Computed values

When GaSnSe3 in #162 is calculated with LDA, the lowest optical phonon at the zone centre (negative if imaginary) is 35.72 cm⁻¹.

We ran LDA on δ′-niobium nitride (ε_[0001] = -1.6%, uniaxial) and found that its lowest optical phonon at the zone centre (negative if imaginary) is 181.6 cm⁻¹.